First-principles data

Fe2 Pd6 Sb1 (Fmmm)
functional: r²SCAN
Fe-3d N(EF) per eV per Fe atom: 0.53
Pd-4d N(EF) per eV per Pd atom: 0.19
Sb-5s N(EF) per eV per Sb atom: 0.064
Sb-5p N(EF) per eV per Sb atom: 0.31

Al2 Fe1 Ir2 Mn1 Ti2 (P-4m2)
functional: r²SCAN
per-atom electron population of the occupied Ti(3d) states: 2.9
band center ε_3d − EF of occupied Ti states: -2.50 eV
per-atom electron population of the occupied Mn(3d) states: 5.7
band center ε_3d − EF of occupied Mn states: -2.99 eV
per-atom electron population of the occupied Fe(3d) states: 7.0
band center ε_3d − EF of occupied Fe states: -1.62 eV